Calculated properties

Formula  Symmetry  Case  Functional  Remark  Result
rearranged form of amorphous HfO2 with F, then modified (added HF: 6.7 per nm²)  -  recoil ejection of HfF5 from the surface, kick along the outward normal to the entire HfF5 group with the ligands it shares with neighbours, 2 Hf–F and 3 F–Hf surface bonds, Hf 1.62 Å beneath the top atom, cell area 1.19 nm², 0 K  r2SCAN molecular dynamics  not checked against measurements; a learned potential made the glass  estimated final outward KE of escaped HfF5 following a recoil of 13.54 eV 0.75 eV; estimated final outward KE of escaped HfF5 following a recoil of 18.09 eV 5.30 eV
SiO2 (amorphous, surface OH: 4.1 nm⁻²)  -  band of the symmetric Si-O stretch of OH bonded to Si (one mode per cell) at the reacting site before the step O-H* + (O)2Hf(NEtMe)2* → (O)3Hf(NEtMe)* + HNEtMe (earlier: Hf(NEtMe)4 binds at O-H and loses NEtMe as HNEtMe, then the grafted group loses NEtMe as HNEtMe to another O-H), 1.5 nm² supercell  DFT (PBEsol)  not checked against measurements; one small patch, and a learned potential made the glass  out-of-plane IR intensity per cell 24 km/mol
wurtzite AlN  -  H–Zn defect pair (H_i–Zn_Al), N↑ − N↓ equivalent to 1 μB at q = +1 and 0 μB at q = 0  DD-r2SCAN  such values missed their lab check  Eem for electron capture at q = +1 (vertical, if radiative) 5.36 eV; vertical photoionization energy for hole emission from charge state +1 1.29 eV
c-In2O3  -  Au on the In site, S6 site of the In sublattice, no net charge, 1x10^20 defects per cm^3  HSE06 (partly with r2SCAN force constants) + T-matrix and Boltzmann transport  the same calculation in r2SCAN missed its lab check  ⟨τph-def⁻¹⟩ at 0.5 THz (IFC perturbation only) 0.025 ns⁻¹; ⟨τph-def⁻¹⟩ at 1 THz (IFC perturbation only) 0.33 ns⁻¹; ⟨τph-def⁻¹⟩ at 1.5 THz (IFC perturbation only) 1.4 ns⁻¹; ⟨τph-def⁻¹⟩ at 2 THz (IFC perturbation only) 4.4 ns⁻¹; ⟨τph-def⁻¹⟩ at 3 THz (IFC perturbation only) 26 ns⁻¹; ⟨τph-def⁻¹⟩ at 4 THz (IFC perturbation only) 48 ns⁻¹
first intermediate of Ga–As bond scission in Ga(OH)2(H2O)-AsH2 (GaAs cluster model) by HF in water  -  2 further explicit waters, etchant at 1 mol/L, a path on which the metal first binds the new group; at this point: with the bond whole and a new group other than water on the metal  B3LYP-D4/C-PCM  -  r(Ga–As_leaving) 2.419 Å; d(Ga–F) of the new bond 1.864 Å; ∠(new ligand–central atom–leaving group) 115 degrees
amorphous W2C with one W atom replaced by Ge  -  averaged over sites  RPBE on r2SCAN geometries  not checked against measurements; a learned potential made the glass  E_sub (vs. bulk Ge and bulk W) 1.03 eV
additional N atom in a-Ta50N32O18  -  in one cell, at the highest saddle of the easiest endless path, with nearby atoms Ta 1.95, Ta 1.96, Ta 2.02, Ta 2.15 Å away, without zero-point energy  r2SCAN meta-GGA  not checked against measurements; a site's energy may be too low, if the glass itself settled; a most stable site has a host atom moved to another place, and a lower one may have been missed; exchange with the host's own atoms wasn't searched, and may be easier; for H in metallic glasses such barriers are mostly above the measured ones; a learned potential made the glass  energy barrier to diffusion E_diff 2.97 eV
Si–O bond cleavage in the aluminum silicate cluster model SiF3–OAl(OH)2(H2O) by F⁻ in aqueous solution  -  associative attack at 1 molar etchant, with 3 more water molecules included explicitly  LC-ωPBE-D3(BJ)/SMD//B3LYP-D4  this method missed its lab check; the change with temperature is unreliable; the metal has fewer neighbors than in many solids, so may react far more easily than its film; the metal may hold too few waters; forms with a further bridge, which can be much lower, were left out  decadic logarithm of the Eyring–Polanyi rate per bond in s⁻¹ at 80 °C with etchant at 1 mol dm⁻³ 7.8
adsorbate-free Si(111) 2×2 reconstruction with adatoms and rest atoms  -  etch step CHF3(g) → CF2 (on 2 Si) + F (on 1 Si) + H (on 1 Si), with the surface's Si-Si parted (CHF3 breaking its C-F bond), surface unit cell of 1.54 nm²  transition-state theory on RPBE//r2SCAN+rVV10  not checked against measurements  log10(rate/s⁻¹) per free site, from the gas at 1 Torr and 25 °C -15.9; log10(rate/s⁻¹) per free site, from the gas at 1 Torr and 250 °C -8.2; log10(rate/s⁻¹) per free site, from the gas at 1 Torr and 600 °C -3.8
unmodified cobalt (0001)  -  ordered monolayer of the thiol C12H26S (R-SH → RS* + ½ H2, R = dodecyl)  rev-vdW-DF2  not checked against measurements; a small difference, which magnifies errors  incremental reaction energy per added molecule (3.81 → 4.76 nm⁻², negative if exothermic) -2.6 eV; incremental reaction energy per added molecule (4.76 → 5.44 nm⁻², negative if exothermic) -2.8 eV
wurtzite GaN  -  Ga–P defect pair (Ga_i–P_N), N↑ − N↓ equivalent to 1 μB at q = +2 and 0 μB at q = +1  HISS + one-dimensional multiphonon theory with HSE06 coupling  one charge is never the lowest (negative U); depends on where the coupling is taken; such values missed their lab check badly, and real capture can be far faster  direct multiphonon hole capture cross-section at room temperature, charge state +1 2.7e-22 cm²
rearranged a-Si3N4 + F + NH system  -  one impact of a neutral 25 eV H atom, θi = 0°, b = 1.77 Å from H at +0.7 Å and 1.30 Å from N at 0 Å relative to the top, T_slab = 0 K, at max force on the projectile  r2SCAN meta-GGA  not checked against measurements; one trajectory, not a mean; a learned potential made the glass  potential energy relative to the slab at rest and the projectile at infinity 15.58 eV
ferroelectric LiTaO3  -  Se on the O site  DD-RSH-CAM  -  dNN(Se–O) at q = +4 1.76 Å; selenium displacement from the lattice site in the +4 charge state 1.62 Å; dNN(Se–O) at q = +2 1.82 Å; selenium displacement from the lattice site in the +2 charge state 0.79 Å; dNN(Se–Li) at q = 0 2.26 Å; selenium displacement from the lattice site in the 0 charge state 0.50 Å
amorphous In-Ga-Zn oxide (In:Ga:Zn = 3:1:1)  -  In atom (neighbours O at 2.07, 2.15, 2.21 and 2.34 Å; nearest metal In at 3.02 Å; 2.2 Å from the defect) with the most spin in its sphere at an O vacancy holding one H (charge 0; as H on metal; the missing O was bonded to 1 In and 3 Zn; nearest metals Zn at 2.0 Å, Zn at 2.0 Å, In at 2.2 Å, Zn at 2.8 Å and In at 3.0 Å)  LAK on r2SCAN geometries  not checked against measurements; a learned potential made the glass; it may ionize in a larger cell; the isotropic part lacks core polarization; this form is never the stable one in HSE06  A_iso(¹¹⁵In) 2283 MHz; weakest principal hyperfine coupling to the indium-115 nucleus 2220 MHz; principal ¹¹⁵In hyperfine coupling constant of intermediate magnitude 2227 MHz; largest-magnitude principal value of the ¹¹⁵In hyperfine tensor 2401 MHz
reaction CoCp(CO)2* → Co(cyclo[CCHCHCHCH])(CO)2* + H* on Co/Si-terminated CoSi(100) precovered with 6.4 Cl per nm²  -  1.56 nm² surface supercell  harmonic transition-state theory on optB88-vdW//rev-vdW-DF2  the same calculation in rev-vdW-DF2 missed its lab check on clean surfaces' barriers; the surface itself rearranges; the layer rearranges into a higher form than its reference, and a lower one may exist; may be too fast, as any rise to the separated fragments isn't counted  log10 of the forward rate constant in s⁻¹ at 200 °C 3.7; log10 of the forward rate constant in s⁻¹ at 300 °C 5.3; log10 of the forward rate constant in s⁻¹ at 400 °C 6.4
bare (010) surface of β-Ga2O3  -  reaction GaCl3* + THF(g) → GaCl3(THF)* at a top Ga atom (originally bonded to 3 O), surface unit cell of 1.37 nm²  r2SCAN+rVV10  not checked against measurements; a state may be metastable; the surface is metastable, as it has a lower form  reaction energy ΔE for taking up the ligand -0.59 eV
aqueous conversion of [Zn(C3H4N2)2(OH)(H2O)2]⁺ (trigonal bipyramidal, singlet, ligand bound by 2 ring N, protonated at ring N ×2) to [Zn(C3H4N2)2(OH)(H2O)]⁺ (tetrahedral, singlet, ligand bound by 2 ring N, protonated at ring N ×2)  -  balanced by liquid water; ligand, in any protonation state: pyrazole  r2SCAN-D4/SMD//B3LYP-D4 with no outer waters  not checked against measurements  standard Gibbs energy change at 25 °C -4.3 kJ/mol
hexagonal wurtzite Al0.67Sc0.33N(0001) slab between the Ti-terminated (111) surfaces of two TiN electrodes shorted together  -  8 cation planes thick, ordered alloy with zigzag chains of the rarer cation, rock-salt TiN strained to fit the film, single domain, with In in place of all the outermost cations at its top interface, polarized away from the top interface, planes counted from the interface that the polarization points away from  r2SCAN+rVV10  not checked against measurements; the electrode is strained by up to 5.6%; an interface reacted  PDOS of cation plane 1 at the Fermi level 0.090 per eV per cation; PDOS of cation plane 2 at the Fermi level 0.0060 per eV per cation; PDOS of cation plane 3 at the Fermi level 0.0016 per eV per cation; PDOS of cation plane 4 at the Fermi level 0.00024 per eV per cation; PDOS of cation plane 5 at the Fermi level 0.00044 per eV per cation; PDOS of cation plane 6 at the Fermi level 0.0019 per eV per cation
reaction in which peracetic acid oxidizes the Ge–Sn bond of the GeSn model cluster Ge(OH)3–SnH3 in water  -  3 additional explicit water molecules, 1 M etchant, stepwise oxidation  LC-ωPBE-D3(BJ)/SMD//B3LYP-D4  this method missed its lab check; a structure keeps a stray imaginary mode  Gibbs energy of activation Δ‡G for TS1 measured from the isolated reactants (formation of the Ge-O bond, 25 °C) 79.5 kJ/mol
Si/Ti-terminated Ti5Si3(0001) with one Ti atom 1.1 Å below the surface replaced by Ag  -  -  BEEF-vdW on rescaled rev-vdW-DF2 geometries  the same calculation in rev-vdW-DF2 missed its lab check on pure metals  E_f(Ag_Ti) with respect to solid Ag and Ti 2.28 eV; energy change on moving the impurity to this site from an equivalent site 3.8 Å below the surface -0.06 eV
Ru substituting for Ni at the (101) twin boundary in MnP-type NiSi  -  0.99 solute atoms per nm²  DFT (PBEsol)  not checked against measurements; a lower structure may exist; the solute's site lies off the boundary plane  E_seg (best site, relative to the matching site in bulk NiSi, negative if bound) 0.11 eV
amorphous ternary oxide containing indium and zinc in a mole ratio of 2 to 1  -  In atom (bonded to 6 O at 2.13 to 2.27 Å), quenched, defect-free, sample ID 4  LAK on r2SCAN geometries  such values missed their lab check, which had only other elements; a learned potential made the glass  ¹¹⁵In quadrupolar coupling constant C_Q 189 MHz
Al3Sc  Pm-3m  W substituting for Sc at the (111) antiphase boundary, displacement vector 1/2[1-10], relative to its bulk site  RPBE on rescaled r2SCAN geometries (VASP)  not checked against measurements; the reference site may not be converged  segregation energy at a site with 11 aluminum and 1 scandium neighbours, 1.2 Å from the fault centre -0.786 eV; relative energy of the site adjacent to 12 aluminum atoms at a distance of 3.5 Å from the middle of the fault -0.170 eV
amorphous multicomponent oxide with In, Ga and Zn cations in a mole ratio of 5:1:6  -  Zn atom (bonded to 4 O at 1.91 to 2.04 Å), quenched, defect-free, sample ID 5  LAK on r2SCAN geometries  such values missed their lab check; a learned potential made the glass  electric quadrupole interaction constant C_Q(⁶⁷Zn) 17.0 MHz
aqueous conversion of [Zr(C7H5O3)(OH)3(H2O)2] (distorted octahedral, singlet, ligand bound by 1 carboxyl O, protonated at phenolic O) to [Zr(C7H4O3)(OH)2(H2O)2] (octahedral, singlet, ligand bound by 1 carboxyl O and 1 phenolic O)  -  balanced by liquid water; ligand, in any protonation state: salicylate  PBE0-D3(BJ)/SMD//B3LYP-D4 with no outer waters  not checked against measurements  standard Gibbs energy change at 25 °C -2.4 kJ/mol
reaction Rh(C2H4)2(Cp)* → Rh(C2H4)(Cp)* + C2H4* on Rh(100)  -  -  RPBE//rev-vdW-DF2  this method puts whole depositions too far uphill; an adsorbate's ring lies on the surface, and has nearly left its metal; a bond is so stretched that an adsorbate may be little more than its pieces; a pose with a barely broken bond is lower  surface reaction energy ΔE, each adsorbate in its own cell -0.92 eV
a-Ta2O5 functionalized with OH at 4.7 groups/nm²  -  Cl atom (no bond to the surface; accepting 3 H bonds from O) of reacted SiCl4 (split into Cl3Si (on O) and Cl (with no bond to the surface)), surface concentration Γ = 0.79 nm⁻²  r2SCAN on r2SCAN+rVV10 geometries  one small patch, and a learned potential made the glass; the surface is metastable, as it has a lower form; other products may be lower  Bader charge on Cl in the ground state -0.72 e; Bader charge on Cl in the core-hole state, including the charge of the hole 0.05 e; screening electrons gained by the adsorbate with the core hole (Bader count, which overstates charge transfer) 0.21
an O vacancy with 2 N in place of 2 O beside it near the interface of amorphous HfO2 on monolayer WS2  -  1.1 Å into the amorphous HfO2 from interface 1  r2SCAN+rVV10  one site in one model; involves a charge at which two N have bonded as N2 or its anion; the defect moves or rebonds away from this site; includes a wider rearrangement of the stack; the same calculation in HSE06 missed its lab check  Et − EV (+6/+5, ML WS2) 0.85 eV; Et − EV (+5/0, ML WS2) 1.03 eV
bare Al(111)  -  W atom (in C4O4W; bonded to 4 C, and to 4 Al of the surface) of the adsorbed product of the step W(CO)5* → W(CO)4* + CO* (earlier: W(CO)6 dissociates at its bond to CO), coverage 0.91 per nm²  RPBE ΔSCF on r2SCAN+rVV10 geometries  its lab check passed, but had no case like this; its calibration, in a metal, may not carry over; the product may have lower forms; less sure for a transition metal in a compound  W 4f7/2 binding energy (referenced to the Fermi level, calibrated to one measured line) 31.14 eV
amorphous In-Ga oxide (In:Ga = 1:5)  -  O atom (neighbours Ga at 1.89 Å (which has 4 O), Ga at 1.92 Å (4 O), In at 2.25 Å (5 O), In at 2.53 Å (5 O); 2.51 Å from the defect) at an O vacancy (charge +2; the missing O was bonded to 1 In and 3 Ga; nearest metals In at 2.0 Å, Ga at 2.2 Å, Ga at 2.4 Å, Ga at 2.8 Å and Ga at 3.3 Å), 1 eV broadening, energy scale calibrated to ZnO's measured peak  r2SCAN with half a core hole  not checked against measurements; a learned potential made the glass; includes a lasting rearrangement of the glass  cross section at the 1st of 4 maxima in the O K-edge NEXAFS spectrum 1.16 Mb; σ_peak (O K-edge, 2nd of 4 peaks) 0.95 Mb; maximum cross-section of the 3rd of 4 peaks in the O K-edge absorption spectrum 0.87 Mb; O K-edge NEXAFS peak height (absolute cross section, 4th of 4 peaks) 0.70 Mb
zb Al0.75Sc0.25N with 2.08% anion substitution by P  -  stress-free, Al36Sc12PN47 SQS supercell, one configuration  DFT (PBEsol)  not checked against measurements  lattice constant a 4.515 Å
CaNiIn4  Cmcm  -  r2SCAN with spin–orbit coupling + Boltzmann transport  the same calculation in r2SCAN missed its lab check  electron mean free path λ along a at 295 K, from the ρλ product and the phonon-limited resistivity 12.6 nm; electron mean free path in the b direction at 295 K, as the ρλ product over the electron-phonon resistivity 10.1 nm; λc at 295 K, electron mean free path from (ρλ)_c/ρph,c 10.7 nm; electron mean free path along [100], weighted by contribution to the current, at 295 K 13.3 nm; current-weighted electron MFP along b at 295 K 10.8 nm; current-weighted electron MFP along c at 295 K 11.8 nm